First-principles data

formula	case	functional	remark	initial-state In 1s binding-energy shift (relative to its element's mean in the defect-free film) [eV]	initial-state In 1s binding-energy shift (relative to the same atom without the defect) [eV]
amorphous InGaZnO4 of low density (5.53 g/cm³)	In atom (with a share of the trapped electrons; neighbours O at 2.22, 2.23 and 2.26 Å; H at 1.82 Å; nearest metal In at 2.84 Å; 1.82 Å from the defect) at an O vacancy with one H 2.5 Å away (charge -1; as H on metal; the missing O was bonded to 4 In; the metals nearest to the vacant site are In at 1.9 Å, In at 2.0 Å, In at 2.5 Å, In at 2.7 Å and Ga at 3.6 Å)	r2SCAN meta-GGA	not checked against measurements; a learned potential made the glass; metals trap two of the electrons, and in HSE06 such forms are almost never as stable as charge +1; includes a lasting rearrangement of the glass; without the cell's charged background, about 0.2 eV higher per unit of positive charge; with the core hole its sign may differ	0.34	-0.07
amorphous indium-zinc oxide (1:1 In:Zn)	In atom (with a share of the trapped electrons; neighbours O at 2.10, 2.13 and 2.24 Å; nearest metal In at 3.11 Å; 2.22 Å from the defect) at interstitial H (charge -1; as a hydroxyl; nearest metals In at 2.2 Å, Zn at 2.3 Å, Zn at 2.3 Å, Zn at 2.5 Å and Zn at 2.8 Å)	r2SCAN meta-GGA	not checked against measurements; a learned potential made the glass; it may ionize in a larger cell; metals trap two of the electrons, and in HSE06 such forms are almost never as stable as charge +1; without the cell's charged background, about 0.2 eV higher per unit of positive charge; with the core hole its sign may differ	0.26	0.05